HSE06 on r2SCAN geometries run on amorphous indium gallium zinc oxide with an atomic ratio of In:Ga:Zn = 2:1:3, O atom (bonded to 1 In and 2 Ga; 2.97 Å from the defect) at interstitial H (charge +1; as a hydroxyl; nearest metals Zn at 2.4 Å, Zn at 2.5 Å, In at 2.5 Å, Ga at 2.7 Å and In at 2.7 Å) (remark: such values missed their lab check; a learned potential made the glass; includes a lasting rearrangement of the glass) finished: quadrupole coupling C_Q of ¹⁷O = 5.16 MHz
LAK on r2SCAN geometries run on amorphous In-Ga-O with In:Ga = 1:2, O atom (bonded to 3 Ga; 2.31 Å from the defect) at an O vacancy holding two H (charge 0; as two H on metals; the missing O was bonded to 2 Ga; nearest metals Ga at 1.7 Å, Ga at 1.9 Å, Ga at 2.6 Å, In at 3.4 Å and In at 3.5 Å) (remark: such values missed their lab check; a learned potential made the glass; includes a lasting rearrangement of the glass) finished: quadrupole coupling C_Q of ¹⁷O = 4.43 MHz
HSE06 on r2SCAN geometries run on amorphous In-Zn oxide (In:Zn = 2:1), O atom (bonded to 3 In and 1 Zn at 1.98 to 2.34 Å), defect-free, quenched sample 3 (remark: such values missed their lab check; a learned potential made the glass) finished: quadrupole coupling C_Q of ¹⁷O = -2.07 MHz
HSE06 on r2SCAN geometries run on amorphous Ga-Zn-O with Ga:Zn = 5:1, O atom (bonded to 2 Ga and 2 Zn at 1.96 to 2.07 Å), defect-free, melt-quenched sample 4 (remark: such values missed their lab check; a learned potential made the glass; the sign means little, as η is near 1) finished: quadrupole coupling C_Q of ¹⁷O = -1.98 MHz